## PbCrTe<sub>3</sub>, free-standing 2D crystal
rSCAN results
N(E) within ~0.2 eV of E<sub>F</sub>: 0.305 states/eV per atom
spin polarisation in the vicinity of the Fermi level: -11.51 %
largest single-site spin moment (m<sub>max</sub>): 2.921 μB

## In<sub>4</sub>Se<sub>3</sub>S in Pm-3m, +3% uniaxial strain along [111]
PET-OMat-S (machine-learned potential) results
E<sub>strain</sub>: 3.145 meV/atom
uniaxial stress (tension positive): 1.334 GPa

## HfN in P6<sub>3</sub>/mmc, +0.5% biaxial strain in the (0001) plane
DFT-PBEsol results
remark: doubtful
⟨v<sub>F</sub>⟩: 4.848 10⁵ m/s

## Hf<sub>8</sub>N<sub>5</sub> in P-4m2
DFT-r2SCAN results
formation energy per atom: -1.56 eV per atom

## La<sub>2</sub>YLuO<sub>6</sub> in P3m1
DFT-PBEsol results
static k value: 21.6

## Lu<sub>2</sub>FeCoC<sub>2</sub> in Pmmm
DFT-PBEsol results
spin polarisation in the vicinity of the Fermi level: -22.66 %
largest single-site spin moment (m<sub>max</sub>): 1.075 μB

## Ga4TeSe3 in P-3m1, P-3m1 order with 17% unlike pairs
PET-OMAD-S+D3(BJ) (machine-learned potential) results
formation energy per atom: -0.43 eV per atom

## Co<sub>2</sub>SnO<sub>5</sub> in C2/c
PBE+U results
largest single-site spin moment (m<sub>max</sub>): 2.990 μB

## Ge<sub>2</sub>SeCTe<sub>5</sub> in P3m1
rVV10 results
length of lattice vector a: 4.065 Å
cell parameter along the c axis: 16.97 Å
D<sub>calc</sub>: 5.979 g/cm^3
average nearest-neighbour interatomic distance: 2.795 Å

## CoF<sub>2</sub>, free-standing 2D crystal
DFT-HSE06 results
electron affinity (EA): 3.36 eV

## CoB in P6<sub>3</sub>/mmc
DFT-PBEsol results
D<sub>calc</sub>: 7.284 g/cm^3
average nearest-neighbour interatomic distance: 1.955 Å
length of lattice vector a: 3.129 Å
cell parameter along the c axis: 3.750 Å
⟨d⟩ from the Co site to its 6 NNs: 2.035 Å
expt.: CoB (Pnma): density 7.25 g/cm³ (single crystal, 291 K, specific gravity)

## Li<sub>3</sub>Ag<sub>3</sub>Cl<sub>5</sub>Br in P3m1
DFT-PBEsol results
length of lattice vector a: 3.714 Å
cell parameter along the c axis: 18.87 Å
D<sub>calc</sub>: 4.432 g/cm^3
average nearest-neighbour interatomic distance: 2.640 Å

## Zr2HfSiO8 in Cmm2
RPBE results
remark: doubtful: it includes the strain energy of another functional's geometry
formation energy per atom: -2.96 eV per atom

## LaPbAlZrO<sub>6</sub> in F-43m
DFT-PBE results
reciprocal of the direction-averaged inverse hole effective mass: 0.907 m_e

## Nb9Co4Si in I4/mcm
DFT-PBE results
formation energy per atom: -0.22 eV per atom

## K<sub>2</sub>NiGaAs<sub>2</sub> in Cmce
DFT-PBE results
calculated k-mesh bandgap (can be wider than the actual bandgap, values under 0.1 eV given as 0): 0.00 eV

## CdGe<sub>2</sub>ZnO<sub>4</sub> in P4mm, at 3 GPa
optB88-vdW results
calculated energy gap: 0.00 eV

## CrTiCN in R3m, on the lattice of VTiCN
DFT-PBEsol results
remark: doubtful
N(E) within ~0.2 eV of E<sub>F</sub>: 0.709 states/eV per atom

## InGaAl5As7 in Cm, #8, uniaxially strained by -1% along [010]
PET-OMat-S (machine-learned potential) results
volume: 24.2 Å³ per atom

## chalcopyrite MgSiP<sub>2</sub>, -0.8% uniaxial strain along [001]
SCAN results
average electron effective mass: 0.35 m_e

## InAlO3 in R32, +2.25% uniaxial strain along [0001]
SevenNet-0 (machine-learned potential) results
E<sub>strain</sub>: 3.540 meV/atom
uniaxial stress (tension positive): 4.653 GPa

## CuAl in Pm-3m
DFT-PBE results
N(E) within ~0.2 eV of E<sub>F</sub>: 0.341 states/eV per atom
⟨v<sub>F</sub>⟩: 8.932 10⁵ m/s

## alpha-quartz SiO2 in P3221
DFT-PBE results
lowest zone-center optical phonon frequency (negative if imaginary): 112.3 cm^-1
⟨ε<sub>∞</sub>⟩: 2.418
expt.: electronic permittivity 2.4 (α-quartz)

## L10 MnPd
DFT (LDA) results
remark: not the ground state
total magnetic moment per atom: 2.17 μB/atom